DFT results

Y in place of Hf at the head-to-tail 90° domain wall on (011) in polar orthorhombic (Pca21) HfO2, a twin that exchanges b and c, by the operation (a,c,b), charge -1, defect at (0.5, 0.5, 0) of the non-polar parent's cell, one defect per 74 Å² of wall, wall moving with oxygen staying in its cation tetrahedron
functional: r2SCAN on r2SCAN+rVV10 geometries
remark: not checked against measurements; the periodic cell distorts the wall's potential step; the wall slides freely from some places; uncorrected for its images' field, which can attract the wall
E_a for domain-wall motion past the defect (overall, easy direction): 0.161 eV
E_a for domain-wall motion past the defect (overall, hard direction): 0.186 eV

amorphous oxide with a metal composition of In:Ga:Zn = 2:1:1, O atom (bonded to 1 In, 1 Ga and 1 Zn; to 2 In, 1 Ga and 1 Zn without the defect; 2.71 Å from the defect) at interstitial H (charge -1; as a hydroxyl; nearest metals In at 2.7 Å, In at 2.8 Å, In at 2.9 Å, Ga at 2.9 Å and Ga at 2.9 Å)
functional: LAK on r2SCAN geometries
remark: such values missed their lab check; a learned potential made the glass; metals trap two of the electrons, and in HSE06 such forms are almost never as stable as charge +1; includes a lasting rearrangement of the glass
¹⁷O quadrupolar coupling constant C_Q: -3.94 MHz